Calculated properties

ordered Mg2Si0.25Ge0.75 [Pm-3m]
functional: PET-OMat-S (machine-learned potential)
mean atomic volume: 21.8 Å3/atom

Sc4C2STe [Amm2]
functional: r²SCAN
mean atomic volume: 16.7 Å3/atom

ScNbCo2Sb2 [Pmn2_1]
functional: r²SCAN+rVV10
mean atomic volume: 17.7 Å3/atom

Ti2PdNi2 [P4/mbm]
functional: GGA-PBEsol
mean atomic volume: 13.2 Å3/atom